{"compound": "WVO4", "space_group": "Pbcn, orthorhombic", "system": "(010) surface, thickness t = 5.5 Å", "method": "PBEsol", "remark": "not the ground state", "magnetic moment [μB per atom]": 0.50}
{"compound": "EuGa4", "space_group": "I4/mmm, tetragonal", "system": "(100) surface, thickness t = 6.5 Å", "method": "HSE06", "magnetic moment [μB per atom]": 1.45}
{"compound": "Pt2Ni3", "space_group": "Pm, monoclinic", "method": "r2SCAN", "magnetic moment [μB per atom]": 0.64}
{"compound": "NbFe2In", "space_group": "Fm-3m", "system": "(110) surface, 4.3 Å film", "method": "HSE06", "magnetic moment [μB per atom]": 1.23}
{"compound": "Mn2Fe3Ni2", "space_group": "C2/m, monoclinic", "method": "PBEsol", "remark": "not the ground state; doubtful", "magnetic moment [μB per atom]": 0.09}
{"compound": "Ti5NbCo4", "space_group": "P4/mmm, tetragonal", "system": "(110) surface, thickness t = 4.2 Å", "method": "BEEF-vdW", "magnetic moment [μB per atom]": 0.00}
{"compound": "HfMn6Sn6", "space_group": "P6/mmm", "method": "r2SCAN", "magnetic moment [μB per atom]": 1.56}
{"compound": "YMn2Si2", "space_group": "I4/mmm, tetragonal", "system": "(100) surface, thickness t = 3.8 Å", "method": "HSE12", "magnetic moment [μB per atom]": 1.59}